Mo$_{4}$SSe$_{5}$Te$_{2}$ (space group Pm, No. 6), Se$_{Te}^{0}$ (site 2 of 2), supercell of 24 atoms
functional: PBE+D3(BJ)
mean outward shift of the defect site's first shell of neighbours: -0.030 Å
largest shift of a host atom: 0.031 Å

Tl$_{3}$Al$_{3}$P$_{3}$SbAs$_{2}$ (space group P31m, No. 157), V$_{As}^{0}$, supercell of 36 atoms
functional: DFT-PBEsol
remark: doubtful
mean outward shift of the defect site's first shell of neighbours: -0.045 Å

3R-InSe, V$_{Se}^{0}$ (site 2 of 2), supercell of 28 atoms
functional: r2SCAN+D3(BJ)
mean outward shift of the defect site's first shell of neighbours: -0.319 Å
largest shift of a host atom: 0.364 Å

NiSnO$_{2}$Cl$_{2}$ (space group Pmm2, No. 25), V$_{O}^{0}$ (site 2 of 2), supercell of 24 atoms
functional: rev-vdW-DF2
mean outward shift of the defect site's first shell of neighbours: -0.005 Å
largest shift of a host atom: 0.185 Å

chalcopyrite CuGaSe$_{2}$, V$_{Cu}^{0}$, supercell of 32 atoms
functional: DFT-PBE
mean outward shift of the defect site's first shell of neighbours: -0.102 Å
largest shift of a host atom: 0.108 Å

SnGeSi$_{6}$ (space group P-42m, No. 111), Si$_{Ge}^{0}$, supercell of 32 atoms
functional: DFT-PBE
mean outward shift of the defect site's first shell of neighbours: -0.045 Å
largest shift of a host atom: 0.045 Å

Hg2MgTe3 (space group P3m1), neutral Te vacancy (next to 4 Hg), 24-atom cell
functional: DFT-PBEsol
mean outward shift of the defect site's first shell of neighbours: -0.565 Å
largest shift of a host atom: 3.715 Å

ZnTe (space group Imm2, No. 44), V$_{Zn}^{0}$, biaxially strained by -3% in the (110) plane, cell of 32 atoms
functional: DFT-PBE
mean outward shift of the defect site's first shell of neighbours: -0.221 Å
largest shift of a host atom: 0.250 Å

WN (space group P6$_{3}$mc, No. 186), V$_{W}^{0}$, supercell of 36 atoms
functional: DFT-PBEsol
mean outward shift of the defect site's first shell of neighbours: 0.045 Å
largest shift of a host atom: 0.222 Å

NaVO2 (space group C2/m), neutral O vacancy, under +1.5% of biaxial strain in the (001) plane ({0001} on the underlying hexagonal axes), 36-atom cell
functional: DFT-PBEsol
remark: not the ground state
mean outward shift of the defect site's first shell of neighbours: -0.060 Å
largest shift of a host atom: 0.067 Å

Ge$_{3}$Si$_{7}$ (space group R3m, No. 160), Si$_{Ge}^{0}$ (site 3 of 3), supercell of 30 atoms
functional: DFT-PBE
mean outward shift of the defect site's first shell of neighbours: -0.040 Å
largest shift of a host atom: 0.042 Å

WMoSe$_{2}$Te$_{2}$ (space group P3m1, No. 156), Se$_{Mo}^{0}$, supercell of 24 atoms
functional: rev-vdW-DF2
mean outward shift of the defect site's first shell of neighbours: 0.139 Å
largest shift of a host atom: 0.296 Å

Ga$_{3}$AlAs$_{4}$ (space group R3m, No. 160), V$_{Al}^{0}$, supercell of 32 atoms
functional: DFT-PBEsol
mean outward shift of the defect site's first shell of neighbours: -0.204 Å
largest shift of a host atom: 0.279 Å

InGaO$_{3}$ (space group R-3, No. 148), In$_{Ga}^{0}$, supercell of 40 atoms
functional: DFT-PBEsol
mean outward shift of the defect site's first shell of neighbours: 0.120 Å
largest shift of a host atom: 0.157 Å

MgZn$_{7}$O$_{8}$ (space group Pm, No. 6), V$_{O}^{0}$ (site 2 of 8), supercell of 32 atoms
functional: DFT-PBE
mean outward shift of the defect site's first shell of neighbours: -0.133 Å
largest shift of a host atom: 0.279 Å

CdHg$_{4}$S$_{5}$ (space group I-4m2, No. 119), V$_{S}^{0}$ (site 3 of 3), supercell of 30 atoms
functional: DFT-PBEsol
mean outward shift of the defect site's first shell of neighbours: -0.309 Å
largest shift of a host atom: 0.865 Å